First-principles data

r2SCAN+rVV10 predicts that CsNdTe2 (R-3m) has a formation energy of -1.7 eV per atom. r2SCAN+rVV10 predicts that HgZn2S3 (Fdd2, no. 43) has a formation energy of -0.7 eV per atom.